First-principles data

formula; space group; method; result
ScCrO₂; R3̄m, No. 166; r2SCAN+U; "largest atomic moment 3.07 μB; magnetisation 0.00 T; lead of parallel spins over the best other order -278 meV per magnetic atom"
Li₂NiAlO₄; P1̄, No. 2; r2SCAN+U; net magnetic moment 0.00 μB/atom
SrV2O6; C2/m; r2SCAN+rVV10; bulk modulus 37 GPa
zircon-type PrCrO₄; -; r2SCAN+U; "density 4.85 g/cm³; energy above competing phases 0 meV/atom"